At the AM05 level, Rb3TlIn4Se4 (space group Cm, No. 8) (remark: doubtful: it includes the strain energy of another functional's geometry) shows an energy of mixing from RbInSe and TlInSe in the Cmcm structure of -8.314 meV/atom.